Simulation summary

formula & space group & system & method & remark & result \\
\hline
intermetallic MgZrRhZn & F-43m & point defect Zr_Zn[0], supercell size: 32 atoms, reference: pure elements & PET-OMat-S (machine-learned potential) & - & formation energy 0.93 eV \\
intermetallic MgTaZnSn & P-1 & - & PBEsol & - & elastic Debye temperature 295.2 K \\
alpha-Ti & - & point defect Sr_Ti, Sr doping level: 2.08% & HSE06 & - & density of states within about 0.4 eV of the Fermi level 0.698 states/eV per atom \\
intermetallic MgZrRh & Pnma & (100) surface, 11.1 Å slab & r2SCAN+SOC & - & density of states within about 0.2 eV of the Fermi level 0.591 states/eV per atom \\
intermetallic PdCuZnAl & P4mm & point defect Al_Pd[0], supercell size: 32 atoms, reference: pure elements & r²SCAN & doubtful & formation energy 1.54 eV \\
zirconium titanium nitride (Zr4Ti3N7) & P-1 & point defect Bi_Ti (site 2 of 2), substitution level 1/6 & r²SCAN & - & lattice constant a 3.204 Å; lattice constant b 7.161 Å; lattice constant c 7.807 Å; mean distance from the doped site to its 6 nearest neighbours 2.362 Å; change in volume per atom 4.817 % \\
intermetallic Nb3VCr2Co2 & I4mm & - & r²SCAN & doubtful: a missing or small moment may come from starting with too little spin, or none & formation energy 0.09 eV/atom \\
S5Se3V2W2 & P3m1 & - & LDA & - & density of states within about 0.4 eV of the Fermi level 0.355 states/eV per atom; spin polarisation near the Fermi level -7.59 %; largest spin moment on one atom 0.634 μB \\
B3Ga4P7 & Cm & point defect V_P[0] (site 6 of 7), supercell size: 42 atoms, reference: pure elements & HSE06 & doubtful: it includes the strain energy of another functional's geometry & formation energy 3.01 eV \\
Cs2BaSn2S4 & C2/m & neutral Cs vacancy, 27-atom cell, from the pure elements & PBEsol & - & formation energy 2.16 eV \\
intermetallic BaCaSn & Pnma & (001) surface, 9.6 Å slab & HSE03 & - & ionization energy 2.47 eV \\
orthorhombic perovskite GeO3Zn & - & point defect Co_Ge, substitution level 1/8 & vdW-DF2 & - & net spin moment of the cell 0.997 μB; largest spin moment on one atom 0.609 μB \\